First-principles data

With HSE06, we obtain for TiNi in P3̄ (-0.5% uniaxial strain along [0001]) a computed bandgap energy of 0.0 eV. Experiment gives unstrained TiNi (austenite, Pm-3m) a band gap of 0 eV (metallic, no gap).

Calculations on Sr₂CuPBi in P2₁/m with HISS yield a computed bandgap energy of 0.0 eV.

With HSE06, we obtain for Sn₂H₂Cl₄ in P2₁/c (-1% biaxial strain in the (001) plane) a computed bandgap energy of 4.4 eV.

With r2SCAN+SOC, we obtain for AlAgRu₃Mo₃ in Pmm2 a computed bandgap energy of 0.0 eV.

With PBEsol, we obtain for CuAu₂La₂ in C2/m a computed bandgap energy of 0.0 eV.

Calculations on HfTa2WO10 in P4 (at 10 GPa) with MS-PBEl yield a computed bandgap energy of 2.0 eV.

With HSE06, we obtain for YbTlS₂ in P6₃/mmc (on the lattice of CsYbS2) (remark: doubtful: two programs disagree under PBEsol; 4f levels left out) a computed bandgap energy of 1.7 eV.

With PBEsol, we obtain for P₄N₆O in Pnnm a computed bandgap energy of 4.4 eV.